With r²SCAN, we obtain for orthorhombic EuAuIn$_2$ in Cmcm, no. 63 an interband part of Im ε(ω) at a photon energy of 3 eV of 14 and an interband part of Im ε(ω) at a photon energy of 5 eV of 4.7.
Calculations on tetragonal La$_4$SbTe$_7$ in P-4m2, no. 115 with r²SCAN+rVV10 yield an interband part of Im ε(ω) at a photon energy of 3 eV of 9.7 and an interband part of Im ε(ω) at a photon energy of 5 eV of 11.
With r²SCAN, we obtain for BaIr2SnSb in P21/m an interband part of Im ε(ω) at a photon energy of 0.5 eV of 67, an interband part of Im ε(ω) at a photon energy of 0.75 eV of 48, an interband part of Im ε(ω) at a photon energy of 1 eV of 31, an interband part of Im ε(ω) at a photon energy of 1.25 eV of 26, an interband part of Im ε(ω) at a photon energy of 1.5 eV of 20 and an interband part of Im ε(ω) at a photon energy of 2 eV of 16.
With r²SCAN, we obtain for tetragonal HfPdPt in I4mm, no. 107 an interband part of Im ε(ω) at a photon energy of 0.5 eV of 30, an interband part of Im ε(ω) at a photon energy of 0.75 eV of 31, an interband part of Im ε(ω) at a photon energy of 1 eV of 23, an interband part of Im ε(ω) at a photon energy of 1.25 eV of 23, an interband part of Im ε(ω) at a photon energy of 1.5 eV of 16 and an interband part of Im ε(ω) at a photon energy of 2 eV of 9.9.